Simulation summary

Q: What does RPBE//rev-vdW-DF2 give for the reaction CCHCHCHCC* + O* → CCCHCHCC* + OH* on Ir(100) (remark: not checked against measurements)?
A: The energy change of the surface reaction, each species adsorbed on its own is -0.34 eV.

Q: What does RPBE//rev-vdW-DF2 give for breakdown of W(C₂H₄)Cl₅ already adsorbed on tungsten (110) into WCl₅* and C₂H₄* (remark: this method puts whole depositions too far uphill)?
A: The energy change of the surface reaction, each species adsorbed on its own is -2.83 eV.

Task: estimate the r²SCAN+rVV10//rev-vdW-DF2 result for the elementary step HfH(NH)Cl* → HfH(NH)* + Cl* at the Hf/N-terminated (100) surface of HfN (remark: this method puts whole depositions too far uphill).
Answer: energy change of the surface reaction, each species adsorbed on its own 0.48 eV

Q: What does optB88-vdW//rev-vdW-DF2 give for the reaction AlH(CH3)2* → Al(CH3)2* + H* on Al-terminated γ-TiAl(110) precovered with 7.3 I per nm² (in-plane cell area 1.37 nm²) (remark: this method puts whole depositions too far uphill; the surface itself rearranges; the layer rearranges into a lower form than its reference; an adsorbed state may be short-lived; the layer has a lower arrangement that the search missed; the search may have missed a lower arrangement of the layer; may include a further rebuilding of the surface)?
A: The energy change of the surface reaction, each species adsorbed on its own is -0.72 eV.

Task: estimate the r²SCAN+rVV10 result for the reaction B(C2H5)2* → BC2H5* + H* + C2H4(g) (β-hydride elimination; the group's β H atom goes to a surface Ge atom that is three or more bonds from its site) at the two atoms of one dimer (Ge-B(C2H5)2 and Ge-H) on Ge-terminated Si(001)-(2×1), clean apart from the reaction site, with Ge as the top atomic layer (A = 2.36 nm² per surface cell) (remark: not checked against measurements).
Answer: reaction energy including product desorption 2.44 eV

Q: What does rev-vdW-DF2 give for the reaction Ti(CH3)2Cp2* → Ti(CH3)2(Cp)* + (Cp)* on Si-terminated C49-TiSi2(021) (axes a < c < b) (remark: this method puts whole depositions too far uphill)?
A: The energy change of the surface reaction, each species adsorbed on its own is -0.01 eV.

Task: estimate the RPBE//rev-vdW-DF2 result for the reaction HCOOH* → CHOH* + O* on Mo(110) precovered with 2.7 CH2CHCH2 per nm² (1.12 nm² cell) (remark: not checked against measurements; an adsorbed state may be short-lived).
Answer: energy change of the surface reaction, each species adsorbed on its own -1.24 eV

Task: estimate the rev-vdW-DF2 on r²SCAN+rVV10 geometries result for the reaction La-O + HBr → La-Br + H-O of one molecule with one La-O bond in La₂O₃ in non-crystalline form (lowest identified by screening such bonds) (remark: the same calculation in r2SCAN+rVV10 missed its lab check on reaction energies; a learned potential made the glass; the search is unsure in glasses with a metal; the attacked bond doesn't fully break).
Answer: overall reaction energy from the free gas molecule and guest-free glass to the product (negative if downhill) -2.51 eV

Task: estimate the r²SCAN+rVV10//rev-vdW-DF2 result for the elementary step SiH₃Cl* → SiH₂Cl* + H* on CoSi(100) (Co/Si termination, Cl precoverage 8.5 nm⁻²) (in-plane cell area 1.17 nm²) (remark: not checked against measurements; the surface itself rearranges; an adsorbed state may be short-lived; the layer rearranges into a higher form than its reference, and a lower one may exist; the slab's lower magnetic state isn't used).
Answer: energy change of the surface reaction, each species adsorbed on its own 0.17 eV

Task: estimate the rev-vdW-DF2//r²SCAN+rVV10 result for the reaction PH2* → PH* + H* (decomposition of an adsorbed fragment; the group's H moves to a surface C atom that is bonded to its site) at two bonded surface atoms (C-PH2 and bare C) on otherwise H-covered diamond(110) (1.07 nm² cell) (remark: not checked against measurements).
Answer: reaction energy ΔE -0.70 eV

Q: What does RPBE//r²SCAN+rVV10 give for the reaction TiCl4 → TiCl3* + Cl* (dissociative adsorption) on β-Ga₂O₃(010) without adsorbates (A = 1.37 nm² per surface cell) (remark: not checked against measurements; other bonds change too)?
A: The reaction energy ΔE, separated reactants → product is -1.92 eV.

Q: What does optB88-vdW//rev-vdW-DF2 give for SiHF₂(ads) → SiHF(ads) + F(ads) on clean Si-terminated ZrSi₂(021), axes c < a < b (remark: not checked against measurements)?
A: The energy change of the surface reaction, each species adsorbed on its own is 0.04 eV.